Simulation summary

We ran HSE on Ga on Al's site next to Ga on Al's site in alpha-Al2O3 (space group R-3c) (charge -1, spin 1/2, about C1 symmetry, nucleus: O with 3 Al at 1.81 to 1.92 Å and 1 Ga at 1.98 Å, 1.98 Å from the atom with the most spin) (remark: this charge is never the stable one) and found that its isotropic hyperfine parameter a for ¹⁷O is -160 MHz, its ¹⁷O dipolar hyperfine coupling T (A∥ = a_iso + 2T) is -15.1 MHz, its quadrupolar coupling constant χ of oxygen-17 is 1.93 MHz, its nuclear quadrupole coupling asymmetry η is 0.66, its site spin magnetisation (Voronoi-cell integration) is 0.100 electrons and its atomic s spin population ρs (PAW sphere) is 0.017 electrons.
We ran DD-PBE0 on HSE06 geometries on the Sr-vacancy pair (Sr(Hf)–Vac(O)) in monoclinic hafnium(IV) oxide (charge +1, spin 1/2, on the O site with 3 Hf at a mean 2.08 Å, about C1 symmetry, nucleus: O with 2 Hf at 2.06 to 2.21 Å and 1 Sr at 2.34 Å, with the most spin) (remark: this charge is never the stable one) and found that its isotropic hyperfine parameter a for ¹⁷O is -53.4 MHz, its ¹⁷O dipolar hyperfine coupling T (A∥ = a_iso + 2T) is -106 MHz, its quadrupolar coupling constant χ of oxygen-17 is -12.6 MHz and its site spin magnetisation (Voronoi-cell integration) is 0.700 electrons.